Calculated properties

We ran vdW-DF3-opt2 on a neutral vacancy on the S sublattice (V$_{S}$) (site 1 of 6) in Nb$_2$Pt$_3$S$_6$Se$_4$ (space group No. 156) (45-atom supercell, referenced to the pure elements) (remark: doubtful: it includes the strain energy of another functional's geometry) and found that its formation energy is 2.1 eV. When a neutral O interstitial (O$_{i}$) in Sc$_{12}$TiIn$_3$ (space group No. 123) (32-atom supercell, referenced to the pure elements) is calculated with r²SCAN+rVV10, the formation energy is -6.8 eV. When a neutral vacancy on the Pd sublattice (v$_{Pd}$) in VPt$_6$Pd (space group No. 123) (32-atom supercell, referenced to the pure elements) is calculated with PET-OMat-S (machine-learned potential), the formation energy is 0.9 eV. We ran optB86b-vdW on neutral interstitial C (C$_{i}$) in Hf$_3$TaAl$_2$C$_2$ (space group No. 156) (32-atom supercell, referenced to the pure elements) (remark: doubtful: it includes the strain energy of another functional's geometry) and found that its formation energy is 0.9 eV. When a neutral Pd vacancy in BaPdGe2 (space group R-3m) (52-atom cell, from the pure elements) is calculated with HSE06 (remark: doubtful: it includes the strain energy of another functional's geometry), the formation energy is 2.2 eV. When a neutral Cs vacancy in Cs2AuBi (space group Cmcm) (32-atom cell, from the pure elements) is calculated with BEEF-vdW (remark: doubtful: it includes the strain energy of another functional's geometry), the formation energy is 1.1 eV. When a neutral Ti-on-W antisite (Ti$_{W}$) in HfTiWGe$_6$ (space group No. 3) (36-atom supercell, referenced to the pure elements) is calculated with vdW-DF-cx (remark: doubtful: it includes the strain energy of another functional's geometry), the formation energy is -1.6 eV. We ran LDA on a neutral P-on-Al antisite (P$_{Al}$) (site 2 of 2) in Ga$_3$Al$_4$P$_7$ (space group No. 146) (28-atom supercell, referenced to the pure elements) (remark: doubtful: it includes the strain energy of another functional's geometry) and found that its formation energy is 3.1 eV.